Relaxed structures from a DFT study of Si on Ru's site in a stack of amorphous Al2O3 between Ru(0001) electrodes

They can include metastable forms and reference structures, such as a clean host or a free molecule. Learned potentials proposed many of the starting structures, and made any amorphous part.

A periodic cell (Al56O84Ru74Si), relaxed in r2SCAN:
215
Lattice="9.7515 0 0 0.3751 9.7442 0 0.039 -0.5959 27.3026" pbc="T T T"
Ru 3.343 0.4 0.033
Ru 8.575 1.695 0.016
Ru 1.437 2.35 0.043
Ru 4.015 2.949 0.021
Ru 9.353 4.258 0.015
Ru 4.776 5.545 -0.002
Ru 0.336 6.83 0.036
Ru 2.952 7.547 0.007
Ru 5.527 8.199 0.048
Ru 5.955 1.024 0.062
Ru 2.152 4.986 0.053
Ru 6.32 5.154 2.038
Ru 7.449 0.597 2.086
Ru 0.311 1.234 2.058
Ru 2.937 1.911 2.116
Ru 5.558 2.573 2.09
Ru 8.178 3.198 2.053
Ru 1.04 3.838 2.132
Ru 3.687 4.491 2.107
Ru 8.942 5.801 2.092
Ru 1.811 6.461 2.084
Ru 4.424 7.082 2.076
Ru 7.071 7.751 2.056
Ru 9.697 8.391 2.066
Ru 2.556 9.058 2.054
Ru 5.186 9.689 2.074
Ru 3.301 0.388 4.222
Ru 5.945 1.048 4.212
Ru 8.57 1.687 4.204
Ru 4.067 2.991 4.216
Ru 6.69 3.639 4.228
Ru 9.302 4.292 4.216
Ru 2.194 4.93 4.235
Ru 4.824 5.582 4.208
Ru 7.437 6.234 4.214
Ru 0.293 6.887 4.227
Ru 2.941 7.553 4.204
Ru 5.563 8.184 4.223
Ru 8.2 8.837 4.22
Ru 1.065 9.479 4.232
Ru 1.449 2.323 4.254
Ru 4.801 -0.04 6.32
Ru 6.304 5.13 6.337
Ru 1.794 6.461 6.334
Ru 7.431 0.616 6.359
Ru 0.302 1.253 6.384
Ru 2.94 1.894 6.406
Ru 5.595 2.558 6.368
Ru 8.189 3.206 6.357
Ru 1.045 3.85 6.389
Ru 3.69 4.507 6.369
Ru 8.943 5.79 6.371
Ru 4.431 7.087 6.368
Ru 7.052 7.738 6.383
Ru 9.69 8.392 6.378
Ru 2.55 9.06 6.392
Ru 5.893 0.979 8.403
Ru 8.56 1.619 8.433
Ru 4.051 3.004 8.406
Ru 2.203 4.958 8.423
Ru 4.782 5.634 8.414
Ru 7.445 6.254 8.417
Ru 2.914 7.48 8.398
Ru 5.53 8.194 8.431
Ru 8.202 8.802 8.404
Ru 1.079 9.488 8.419
Ru 3.308 0.375 8.454
Ru 1.471 2.316 8.451
Si 6.748 3.647 8.477
Ru 9.329 4.322 8.468
Ru 0.297 6.862 8.453
O 4.764 -0.053 9.937
O 6.357 3.55 10.098
O 8.651 1.117 10.486
Al 2.707 3.995 10.657
Al 7.84 7.211 10.795
O 1.578 2.504 11.055
Al 9.546 2.482 11.097
O 8.934 4.182 11.104
Al 7.118 4.44 11.372
O 7.285 8.789 11.351
O 6.598 6.124 11.642
Al 5.256 -0.072 11.653
O 4.033 3.647 11.879
O 1.885 5.037 11.942
Al 7.886 0.474 11.969
O 9.1 6.77 12.14
Al 9.919 5.208 12.198
O 6.322 1.221 12.315
O 3.937 1.065 12.465
Al 2.342 1.796 12.473
O 9.133 1.955 12.779
Al 5.309 2.631 12.792
O 4.936 8.452 12.775
O 6.883 3.623 12.895
Al 5.702 6.85 13.01
O 1.624 0.357 13.204
Al 3.119 4.583 13.23
O 9.009 9.24 13.291
O 4.294 5.942 13.475
Al 3.299 -0.293 13.689
Al 8.754 7.573 13.727
O 2.383 2.939 13.785
O 9.47 4.498 13.785
Al 9.738 0.668 14.024
Al 8.175 3.204 14.148
O 7.052 7.208 14.218
O 4.865 3.173 14.443
O 2.339 5.256 14.733
O 10.001 7.003 14.888
O 3.28 8.173 14.945
O 8.531 1.634 15.098
Al 0.632 5.225 15.131
O 3.689 0.737 15.191
Al 3.634 6.4 15.196
Al 3.335 2.508 15.256
O 0.556 -0.138 15.556
O 7.356 4.025 15.584
O 5.276 5.952 15.827
Al 5.565 4.143 15.894
Al 6.651 7.307 16.004
Al 1.21 7.913 16.105
O 1.875 2.322 16.416
O 7.951 8.654 16.422
Al 3.852 9.203 16.378
Al 7.741 0.704 16.466
O 3.952 3.581 16.623
O 9.793 4.755 16.632
O 6.233 1.424 16.842
O 2.571 6.803 16.751
Al 0.89 0.986 16.872
O 5.308 8.354 16.877
Al 8.142 4.59 17.144
O 7.531 6.349 17.337
O 2.134 -0.184 17.593
O 9.083 1.189 17.749
O 0.461 8.011 17.723
Al 2.678 3.098 17.812
O 6.188 3.992 17.798
Al 8.519 7.675 18.116
Al 5.642 2.281 18.176
Al 2.982 6.258 18.348
Al 5.644 7.886 18.547
O 3.908 1.968 18.644
O 4.728 6.36 18.604
O 8.635 3.947 18.831
O 2.545 4.643 18.818
O 1.248 2.558 18.999
O 7.225 8.573 19.021
Al 1.536 8.748 18.981
Al 9.22 2.262 19.214
Al 5.637 4.991 19.156
O 6.632 1.667 19.61
O 2.553 7.43 19.575
O 4.908 8.919 19.739
O 9.044 6.798 19.771
Al 1.661 3.875 20.143
O 10.049 9.162 20.147
Al 8.515 5.136 20.233
O 6.75 5.858 20.179
Al 6.135 0.009 20.269
Al 3.424 1.468 20.263
O 5.033 3.823 20.253
O 2.248 0.157 20.476
Al 3.581 8.236 20.818
Al 6.26 2.868 20.937
O 9.42 1.824 21.035
Al 8.9 8.069 21.067
O 2.699 2.876 21.152
O 7.776 3.803 21.196
O 0.526 4.755 21.161
O 4.827 1.023 21.291
O 7.267 -0.428 21.573
Al 0.718 0.369 21.552
O 4.882 7.303 21.809
Al 6.302 6.22 21.856
O 7.963 6.78 22.291
O 2.59 8.067 22.313
Al 8.424 2.607 22.366
O 6.497 2.367 22.611
O 9.89 8.8 22.579
Al 2.649 2.724 22.888
O 1.648 1.274 23.014
Al 0.596 4.796 22.952
Al 5.03 0.938 23.064
O 5.954 5.059 23.138
Al 7.946 -0.163 23.337
Al 4.124 7.743 23.409
O 4.212 2.435 23.585
O 9.109 3.762 23.57
O 2.143 4.239 23.585
Al 1.451 7.768 23.648
O 3.78 -0.223 23.722
O 8.667 1.392 23.705
O 0.403 6.343 23.73
Al 5.658 3.448 23.892
O 6.287 0.211 23.97
Al 8.463 6.701 24.011
O 2.966 6.76 24.367
O 5.624 7.431 24.378
Al 2.277 0.405 24.454
O 8.274 8.306 24.664
Al 5.928 5.793 24.89
Al 8.558 2.682 25.005
Al 2.883 5.123 25.04
O 1.513 8.944 24.964
O 4.628 4.598 25.111
O 6.81 3.041 25.158
O 7.649 5.703 25.155
Al 6.55 8.735 25.21
O 2.812 1.352 25.822
Ru 1.113 8.857 27.226
Ru 6.722 3.021 27.282
Ru 7.534 5.667 27.291
Ru 8.259 8.278 27.293
